{"formula": "Mn₄V₅W", "sg": "P4/mmm", "xc": "r²SCAN", "number of 3d electrons per vanadium atom in filled states": 3.9, "E_F-referenced center of mass of the occupied V 3d partial DOS [eV]": -1.87, "number of 5d electrons per tungsten atom in filled states": 5.1, "E_F-referenced center of mass of the occupied W 5d partial DOS [eV]": -2.46, "number of 3d electrons per manganese atom in filled states": 5.8, "E_F-referenced center of mass of the occupied Mn 3d partial DOS [eV]": -2.42}
{"formula": "Bi2CdZrO6", "sg": "R3", "xc": "r²SCAN", "number of 6s electrons per bismuth atom in filled states": 1.8, "DOS-weighted average of E − E_VBM over occupied Bi 6s states [eV]": -8.12, "number of 6p electrons per bismuth atom in filled states": 1.3, "DOS-weighted average of E − E_VBM over occupied Bi 6p states [eV]": -3.46, "number of 4d electrons per cadmium atom in filled states": 9.9, "DOS-weighted average of E − E_VBM over occupied Cd 4d states [eV]": -6.56}
{"formula": "Sr2Pd3PtSn4", "sg": "P-4m2", "xc": "r²SCAN", "number of 5p electrons per tin atom in filled states": 2.9, "E_F-referenced center of mass of the occupied Sn 5p partial DOS [eV]": -2.90}
{"formula": "Ga₅La₃O₁₄Ta", "sg": "P321", "xc": "r²SCAN", "number of 5d electrons per lanthanum atom in filled states": 1.1, "E_F-referenced center of mass of the occupied La 5d partial DOS [eV]": -7.05, "number of 4f electrons per lanthanum atom in filled states": 0.2, "E_F-referenced center of mass of the occupied La 4f partial DOS [eV]": -6.15, "number of 4s electrons per gallium atom in filled states": 0.5, "E_F-referenced center of mass of the occupied Ga 4s partial DOS [eV]": -9.75}
{"formula": "C₂H₁₀N₂OS₃W", "sg": "P2₁/c", "xc": "r2SCAN+rVV10", "number of 2p electrons per nitrogen atom in filled states": 3.9, "DOS-weighted average of E − E_VBM over occupied N 2p states [eV]": -8.15, "number of 1s electrons per hydrogen atom in filled states": 0.6, "DOS-weighted average of E − E_VBM over occupied H 1s states [eV]": -7.06, "number of 5d electrons per tungsten atom in filled states": 4.2, "DOS-weighted average of E − E_VBM over occupied W 5d states [eV]": -3.25}
{"formula": "BiLa₃O₂", "sg": "I4/mmm", "xc": "r²SCAN", "number of 5d electrons per lanthanum atom in filled states": 1.7, "E_F-referenced center of mass of the occupied La 5d partial DOS [eV]": -3.25, "number of 4f electrons per lanthanum atom in filled states": 0.2, "E_F-referenced center of mass of the occupied La 4f partial DOS [eV]": -3.41, "number of 6s electrons per bismuth atom in filled states": 1.6, "E_F-referenced center of mass of the occupied Bi 6s partial DOS [eV]": -11.25}
{"formula": "Ni2Pt3Au", "sg": "P4/mmm", "xc": "r²SCAN", "number of 3d electrons per nickel atom in filled states": 8.7, "E_F-referenced center of mass of the occupied Ni 3d partial DOS [eV]": -2.21, "number of 5d electrons per platinum atom in filled states": 9.0, "E_F-referenced center of mass of the occupied Pt 5d partial DOS [eV]": -3.36, "number of 5d electrons per gold atom in filled states": 9.7, "E_F-referenced center of mass of the occupied Au 5d partial DOS [eV]": -4.42}
{"formula": "Tl₃Tm₅", "sg": "P6₃/mcm", "xc": "r²SCAN", "number of 5d electrons per thulium atom in filled states": 1.9, "E_F-referenced center of mass of the occupied Tm 5d partial DOS [eV]": -1.46, "number of 6s electrons per thallium atom in filled states": 1.3, "E_F-referenced center of mass of the occupied Tl 6s partial DOS [eV]": -6.86, "number of 6p electrons per thallium atom in filled states": 2.6, "E_F-referenced center of mass of the occupied Tl 6p partial DOS [eV]": -1.52}
{"formula": "AuBa₂Ge₃", "sg": "P6̄m2", "xc": "r²SCAN", "number of 5p electrons per barium atom in filled states": 6.0, "E_F-referenced center of mass of the occupied Ba 5p partial DOS [eV]": -13.62, "number of 5d electrons per gold atom in filled states": 9.7, "E_F-referenced center of mass of the occupied Au 5d partial DOS [eV]": -4.72, "number of 4s electrons per germanium atom in filled states": 1.6, "E_F-referenced center of mass of the occupied Ge 4s partial DOS [eV]": -8.22}
{"formula": "NaGdOSe", "sg": "I-4m2", "xc": "r²SCAN", "number of 4p electrons per selenium atom in filled states": 5.1, "DOS-weighted average of E − E_VBM over occupied Se 4p states [eV]": -1.50}
{"formula": "CoGe₂Rh₄", "sg": "R3̄m", "xc": "r²SCAN", "number of 4p electrons per germanium atom in filled states": 2.7, "E_F-referenced center of mass of the occupied Ge 4p partial DOS [eV]": -4.31}
{"formula": "B₂Ba₃N₄", "sg": "P2₁2₁2₁", "xc": "r²SCAN", "number of 5p electrons per barium atom in filled states": 5.9, "DOS-weighted average of E − E_VBM over occupied Ba 5p states [eV]": -11.63, "number of 2p electrons per boron atom in filled states": 1.6, "DOS-weighted average of E − E_VBM over occupied B 2p states [eV]": -2.63, "number of 2p electrons per nitrogen atom in filled states": 4.5, "DOS-weighted average of E − E_VBM over occupied N 2p states [eV]": -1.87}
{"formula": "LaOPPt", "sg": "P4/nmm", "xc": "r²SCAN", "number of 5d electrons per lanthanum atom in filled states": 1.4, "E_F-referenced center of mass of the occupied La 5d partial DOS [eV]": -4.27, "number of 4f electrons per lanthanum atom in filled states": 0.2, "E_F-referenced center of mass of the occupied La 4f partial DOS [eV]": -3.46, "number of 5d electrons per platinum atom in filled states": 8.7, "E_F-referenced center of mass of the occupied Pt 5d partial DOS [eV]": -4.39}
{"formula": "O₇PuRb₂Ta₂", "sg": "I4/mmm", "xc": "r2SCAN+U", "number of 4p electrons per rubidium atom in filled states": 5.9, "E_F-referenced center of mass of the occupied Rb 4p partial DOS [eV]": -13.12, "number of 6d electrons per plutonium atom in filled states": 0.9, "E_F-referenced center of mass of the occupied Pu 6d partial DOS [eV]": -6.59, "number of 5f electrons per plutonium atom in filled states": 5.5, "E_F-referenced center of mass of the occupied Pu 5f partial DOS [eV]": -1.56}
{"formula": "C₃Yb₂", "sg": "I4̄3d", "xc": "r²SCAN", "number of 5d electrons per ytterbium atom in filled states": 1.7, "E_F-referenced center of mass of the occupied Yb 5d partial DOS [eV]": -4.72, "number of 4f electrons per ytterbium atom in filled states": 13.6, "E_F-referenced center of mass of the occupied Yb 4f partial DOS [eV]": -0.57, "number of 2p electrons per carbon atom in filled states": 3.0, "E_F-referenced center of mass of the occupied C 2p partial DOS [eV]": -4.96}
{"formula": "N₂OTaY", "sg": "P1", "xc": "r²SCAN", "number of 2p electrons per nitrogen atom in filled states": 4.2, "DOS-weighted average of E − E_VBM over occupied N 2p states [eV]": -2.15}
{"formula": "AlBa₂MgTe₅", "sg": "Cmc2₁", "xc": "r2SCAN+rVV10", "number of 5p electrons per barium atom in filled states": 6.0, "E_F-referenced center of mass of the occupied Ba 5p partial DOS [eV]": -12.63, "number of 3p electrons per aluminum atom in filled states": 1.9, "number of 5s electrons per tellurium atom in filled states": 1.8, "E_F-referenced center of mass of the occupied Te 5s partial DOS [eV]": -10.04, "number of 5p electrons per tellurium atom in filled states": 5.0}
{"formula": "Ba₃O₉W₂Zn", "sg": "C2", "xc": "r2SCAN+U", "number of 2p electrons per oxygen atom in filled states": 5.1, "DOS-weighted average of E − E_VBM over occupied O 2p states [eV]": -4.26}
{"formula": "Cl₆Cs₂IrTl", "sg": "Fm3̄m", "xc": "r2SCAN+rVV10", "number of 5p electrons per cesium atom in filled states": 6.0, "DOS-weighted average of E − E_VBM over occupied Cs 5p states [eV]": -7.45, "number of 6s electrons per thallium atom in filled states": 1.9, "DOS-weighted average of E − E_VBM over occupied Tl 6s states [eV]": -3.85, "number of 6p electrons per thallium atom in filled states": 0.9, "number of 5d electrons per iridium atom in filled states": 7.4}
{"formula": "C24H40N2Si2", "sg": "P-1", "xc": "r2SCAN+rVV10", "number of 2p electrons per carbon atom in filled states": 3.1, "DOS-weighted average of E − E_VBM over occupied C 2p states [eV]": -4.05}
{"formula": "CeNi2B2C", "sg": "I4/mmm", "xc": "r²SCAN", "number of 2p electrons per boron atom in filled states": 2.5, "E_F-referenced center of mass of the occupied B 2p partial DOS [eV]": -4.57, "number of 2p electrons per carbon atom in filled states": 3.2, "E_F-referenced center of mass of the occupied C 2p partial DOS [eV]": -4.72}
{"formula": "EuI₃Tl", "sg": "Cmcm", "xc": "r2SCAN+rVV10", "number of 6s electrons per thallium atom in filled states": 2.0, "DOS-weighted average of E − E_VBM over occupied Tl 6s states [eV]": -6.16, "number of 6p electrons per thallium atom in filled states": 0.9, "number of 5d electrons per europium atom in filled states": 1.3, "number of 4f electrons per europium atom in filled states": 7.0, "DOS-weighted average of E − E_VBM over occupied Eu 4f states [eV]": -0.08}
{"formula": "CoIr₃Ru₂", "sg": "P2₁/m", "xc": "r²SCAN", "number of 3d electrons per cobalt atom in filled states": 7.7, "E_F-referenced center of mass of the occupied Co 3d partial DOS [eV]": -2.47, "number of 4d electrons per ruthenium atom in filled states": 7.2, "E_F-referenced center of mass of the occupied Ru 4d partial DOS [eV]": -3.35, "number of 5d electrons per iridium atom in filled states": 7.8, "E_F-referenced center of mass of the occupied Ir 5d partial DOS [eV]": -3.86}
{"formula": "Ni₂Pd₃Ti", "sg": "Cmmm", "xc": "r²SCAN", "number of 3d electrons per titanium atom in filled states": 2.7, "E_F-referenced center of mass of the occupied Ti 3d partial DOS [eV]": -2.78, "number of 3d electrons per nickel atom in filled states": 8.8, "E_F-referenced center of mass of the occupied Ni 3d partial DOS [eV]": -1.62, "number of 4d electrons per palladium atom in filled states": 9.3, "E_F-referenced center of mass of the occupied Pd 4d partial DOS [eV]": -3.60}